* lead tin selenide PbSn$_{4}$Se$_{5}$ (I4/mmm), (100) facet, 6.5 Å film: DFT (PBE) work function 4.29 eV